Computed values

| formula | space group | system | functional | result |
|---|---|---|---|---|
| O₂Zr | Pca2₁ | palladium substitutional on zirconium (PdZr) | HSE06 | closest palladium–oxygen distance, charge state -1 2.02 Å; Pd displacement from the ideal lattice site, charge state -1 0.30 Å; closest palladium–oxygen distance, charge state -2 2.01 Å; Pd displacement from the ideal lattice site, charge state -2 0.30 Å; closest palladium–oxygen distance, charge state -3 2.13 Å; Pd displacement from the ideal lattice site, charge state -3 0.41 Å |
| monoclinic HfO₂ | - | palladium substitutional on hafnium (PdHf) | DD-RSH-CAM | closest palladium–oxygen distance, charge state 0 1.91 Å; Pd displacement from the ideal lattice site, charge state 0 0.29 Å; closest palladium–oxygen distance, charge state -1 1.95 Å; Pd displacement from the ideal lattice site, charge state -1 0.30 Å; closest palladium–oxygen distance, charge state -2 1.95 Å; Pd displacement from the ideal lattice site, charge state -2 0.78 Å |
| cubic O₃Y₂ | - | palladium substitutional on yttrium (PdY), on the 8a site with 6 O neighbours at a mean 2.28 Å | DD-RSH-CAM | closest palladium–oxygen distance, charge state +1 2.05 Å; Pd displacement from the ideal lattice site, charge state +1 0.00 Å; closest palladium–oxygen distance, charge state 0 2.10 Å; Pd displacement from the ideal lattice site, charge state 0 0.00 Å; closest palladium–oxygen distance, charge state -1 2.33 Å; Pd displacement from the ideal lattice site, charge state -1 0.00 Å |